Computed values

Cu2Pt5Pd in No. 139 was studied in r²SCAN, where its volume per atom equals 14.4 Å³/atom.